{"formula": "orthorhombic Bi4Ti3Ca", "sg": "#69", "xc": "r2SCAN", "volume [Å3/atom]": 24}
{"formula": "trigonal CoCrSb2", "sg": "#164", "xc": "r2SCAN", "volume [Å3/atom]": 19}